Simulation summary

## Mo2GaC [R3m]
PET-OMAD-S (machine-learned potential) results
remark: without LO-TO splitting
highest zone-center phonon frequency: 651 cm⁻¹

## Zr3CrAl2C2 [P3m1]
r²SCAN results
net magnetic moment: 0.0 μB per atom